At the harmonic transition-state theory on r2SCAN+rVV10//rev-vdW-DF2 level, the reaction CH$_{3}$OH* → CH$_{3}$O* + H* on Ir(111) precovered with 1.9 hfac per nm² (1.61 nm² cell, hfac: hexafluoroacetylacetonate) (remark: the same calculation in rev-vdW-DF2 missed its lab check on clean surfaces' barriers; the barrier may be too high, as the path starts above the reactants' lowest state) shows a decadic logarithm of the forward rate coefficient in s⁻¹ at 200 °C of 2.9, a decadic logarithm of the forward rate coefficient in s⁻¹ at 300 °C of 4.6, a decadic logarithm of the forward rate coefficient in s⁻¹ at 400 °C of 5.8 and a log10 of the reverse rate constant in s⁻¹ at 300 °C, per site at unit coverages of 7.3.
According to PBEsol ΔSCF on r2SCAN+rVV10 geometries, a Mo atom (bonded to 6 F, and to P of the surface) of intact adsorbed MoF6 on bare InP(110) (coverage 0.68 per nm²) (remark: its lab check passed, but had no case like this; its calibration, in a metal, may not carry over; less sure, as electrons probably drifted into a level that the hole pulls down; functionals disagree widely; less sure for a transition metal in a compound) has a Mo 3d5/2 core-level binding energy (CLBE, from the surface's pre-adsorption vacuum level, aligned to one measured peak) of 237.32 eV.
At the ωB97X-D3(BJ) level, gaseous WO2(OtBu)2⁻ (doublet, anion of: bis(tert-butoxo)dioxotungsten) shows a Hirshfeld charge q(W) of 0.64 e, a Hirshfeld charge on each terminal O atom bonded to the central W of -0.47 e, a Hirshfeld charge on each tert-butoxo ligand of -0.35 e, an unpaired spin population on tungsten from Hirshfeld analysis of 0.76, a Hirshfeld spin density on each terminal O of the central W atom of 0.01 and a Hirshfeld spin population on each tert-butoxo ligand of 0.11.
According to r2SCAN+rVV10//rev-vdW-DF2, the reaction H2* + Cl* → HCl* + H* on Ni-terminated δ-Ni2Si(100) (axes b < a < c) precovered with 5.7 Cl per nm² (1.05 nm² cell) (remark: the same calculation in rev-vdW-DF2 missed its lab check on clean surfaces' barriers; the clean surface's value is doubtful) has a transition-state destabilization relative to the clean surface, both energies referenced to the gas (positive = less stable) of 0.24 eV.
At the rev-vdW-DF2 level, the band of the C-C stretch of CH3 bonded to C (mixed with the C-C stretch of CH2 bonded to C and Si; one mode per cell) at the reacting site after the step O-H* + Si(nPr)(OMe)3 → O-Si(nPr)(OMe)2* + MeOH on low-cristobalite SiO$_{2}$(101) (single-silanol coverage: 4.9 nm⁻²) (1.6 nm² cell) (remark: not checked against measurements; the product may have lower forms) shows an infrared intensity I$_{⊥}$ (per cell, field perpendicular to the surface plane) of 0.5 km/mol.
According to r2SCAN+rVV10 on rev-vdW-DF2 geometries, an ordered monolayer of the amine C10H6F17N (R-NH2 → RNH2*, R = 1H,1H,2H,2H-perfluorodecyl) on clean θ-TaN(0001) slab terminated in Ta (2.69 molecules per nm², 1 per cell) (remark: not checked against measurements; the uncoated surface has a lower, rebuilt form) has a per-molecule reaction energy ΔE$_{r}$ (from the uncoated surface and gaseous reactant, ΔE$_{r}$ < 0 favorable) of -2.15 eV.
At the HSE06 level, nitrogen at the oxygen position complexed with chlorine at the oxygen position in monoclinic ZrO$_{2}$ (P2$_{1}$/c, #14) (charge -1, spin 1/2, on the O site with 4 Zr at a mean 2.21 Å and the O site with 3 Zr at a mean 2.09 Å, about C1 symmetry, nucleus: O with 4 Zr at 2.15 to 2.28 Å, 3.75 Å from the atom with the most spin) shows a ¹⁷O principal hyperfine coupling constant (smallest in magnitude) of 1.65 MHz, an intermediate-magnitude principal value of the ¹⁷O hyperfine tensor of 1.81 MHz, a largest-magnitude principal value of the ¹⁷O hyperfine tensor of -5.49 MHz and a core correction A$_{1c}$ to the ¹⁷O Fermi-contact hyperfine coupling of 1.53 MHz.
According to r2SCAN ΔSCF on r2SCAN+rVV10 geometries, a surface Ga atom (bonded to 3 O, and to N of the adsorbate; 2.6 Å below the adsorbate-free surface's top heavy atom) beside the adsorbed product of the step Hf(NMe2)3* → Hf(NMe2)2* + NMe2* (earlier: Hf(NMe2)4 dissociates at its bond to NMe2) on bare amorphous InGaZnO4 (coverage 0.86 per nm²) (remark: its lab check passed, but had no case like this; one small patch, and a learned potential made the glass; its calibration, in a metal, may not carry over; the product may have lower forms) has a Ga 2p3/2 core-level binding energy (CLBE, from the surface's pre-adsorption vacuum level, aligned to one measured peak) of 1123.25 eV.